bare Mo(110) surface, surface Mo atom (bonded to 10 Mo, and to N and Hf of the adsorbate; 0.2 Å above the adsorbate-free surface's top heavy atom) beside the adsorbed product of the step Hf(NMe2)4 → Hf(NMe2)3* + NMe2*, coverage 0.89 per nm²; r2SCAN+rVV10 (remark: the product may have lower forms); smallest bond length d(Mo–Mo) 2.65 angstrom; longest Mo–Mo bond length 3.25 angstrom; d(Mo–N_ads) 2.26 angstrom; d(Mo–Hf_ads) 3.49 angstrom
RuO4 on amorphous HfO2 with 6.7 OH/nm², coverage 0.84 per nm², intact; RPBE-D3//r2SCAN+rVV10 (remark: not checked against measurements; the gap nearly closes, so it's sensitive to the cell and method; one small patch, and a learned potential made the glass); adsorption energy, defined as E(adsorbate/surface) − E(surface) − E(free adsorbate) -0.67 eV
amorphous InGaZnO4 of low density (5.53 g/cm³), Ga atom (bonded to 4 O; 2.79 Å from the defect) at interstitial H (charge -1; as H on metal; nearest metals Zn at 1.8 Å, In at 1.9 Å, Zn at 2.5 Å, Ga at 2.8 Å and In at 3.1 Å); LAK on r2SCAN geometries (remark: such values missed their lab check; a learned potential made the glass; usually not the lowest form at this charge); C_Q(⁷¹Ga) -14.4 MHz
O-bound Ru(CO)3(TMM·H) complex from the reaction of Ru(TMM)(CO)3 (TMM = trimethylenemethane) with surface O-H on amorphous SiO2 having 4.1 OH per nm², reaction Ru(CO)3(tmm·H)* + H2 → Ru(CO)2(tmm·H)(H2)* + CO, 1.45 nm² cell; ωB97M-V//r2SCAN+rVV10 (remark: not checked against measurements; one patch of a glass that a learned potential made; the slab has a lower form); reaction energy to the adsorbed products, relative to the separated reactants 0.62 eV; reaction energy from the separated reactants to the separated products 0.79 eV; desorption energy E_des of the gas-phase product 0.17 eV
Ru(0001) with Ni in a quarter of its top layer; r2SCAN+rVV10 (remark: the added element's arrangement is assumed); work function φ 5.0 eV
Si, substitutional Te, charge +2; GGA-PBEsol; distance between Te and its 4 nearest Si neighbours 2.62 angstrom; spring constant along the Te–Si axis for each of the 4 nearest Si atoms 4.7 eV/Å²